pyrite-type ZnO2, +3% uniaxial deformation along [111] | r²SCAN | energy relative to the unstrained cell 5.043 meV/atom | uniaxial stress, positive in tension 5.743 GPa
NaCu2LaAs2 (P-3m1), on the lattice of NaCu2LaP2 | PBEsol | density of states within about 0.2 eV of the Fermi level 0.156 states/eV per atom
GeAsS3 (C2/m) | evGW0@r2SCAN | calculated band gap 2.45 eV
IrIn6O12 (R-3), +1% uniaxial deformation along [0001] | r²SCAN | mean transverse strain -0.324 %
Co4Pt3Ni (Immm) | SevenNet-l3i5 (machine-learned potential) | lowest optical phonon at the zone centre (negative if imaginary) 74.17 cm⁻¹
ordered In0.8Ga0.2Sb (R-3m) | PET-MAD-S 1.6 (machine-learned potential) (remark: without LO-TO splitting) | highest zone-center phonon frequency 115 cm-1
Mo2NbSe2Te4 (P3m1) | r2SCAN+rVV10 | calculated band gap 0.00 eV
CsRb2MnO4 (I-42m) | HSE06 | formation energy -1.53 eV/atom
HfTa4Mo (Amm2) | TM | calculated band gap 0.00 eV
FeZn6 (Fm-3m), opposite spins on successive (111) layers | PBEsol | net magnetic moment 0.00 μB/atom
ordered Ba0.75Sr0.25Mg (P4/mmm), +1.5% uniaxial deformation along [001] | r²SCAN | density of states within about 0.2 eV of the Fermi level 0.835 states/eV per atom | uniaxial stress, positive in tension 0.134 GPa
Ni2Ti3O8 (C2/m) | r²SCAN | calculated band gap 1.37 eV
Sc2TiIn (P4/mmm) | MS0 | density of states within about 0.2 eV of the Fermi level 1.000 states/eV per atom | mean Fermi velocity 3.063 10⁵ m/s
BaMn2F6 (P-31m), on the lattice of SrMn2F6 | mBJ | largest spin moment on one atom 4.632 μB
Ru8Si (I4/mmm), +1.2% uniaxial deformation along [110] | r²SCAN | mean transverse strain -0.386 %
HfNbO4 (C2/m) | r²SCAN (remark: doubtful: a missing or small moment may come from starting with too little spin, or none) | calculated band gap 0.00 eV
Ag3GeS4 (Pmn21), -1% uniaxial deformation along [001] | r²SCAN | lattice constant a 7.790 Å | lattice constant b 6.927 Å | lattice constant c 6.588 Å | density 4.899 g/cm³ | mean distance to the nearest neighbour 2.330 Å | shortest distance from Ge to its first shell of neighbours 2.228 Å
ordered CoAl0.5In0.5O4 (P-1), spin-paired calculation | PBEsol | volume 9.5 Å³/atom
DyCu3B2 (P6/mmm) | PBEsol+SOC (remark: doubtful) | density of states within about 0.2 eV of the Fermi level 1.461 states/eV per atom
CdGePSb (Cc), P1 order with 67% unlike pairs | MACE-MPA-0+D3(BJ) (machine-learned potential) | volume 26.0 Å³/atom
UOsB4 (Cmmm) | OFR2 | calculated band gap 0.00 eV
MgCdSi2As4 (Aem2) | PET-MAD-S 1.6 (machine-learned potential) | volume 23.9 Å³/atom
Sc3VCo4 (P4/mmm) | r²SCAN | density 6.184 g/cm³ | mean distance to the nearest neighbour 2.577 Å | lattice constant a 2.987 Å | lattice constant c 12.69 Å | mean distance from the V site to its 8 nearest neighbours 2.461 Å
EuCuSF (P4/nmm), +2% uniaxial strain along [001] | ωB97X | net magnetic moment 1.75 μB/atom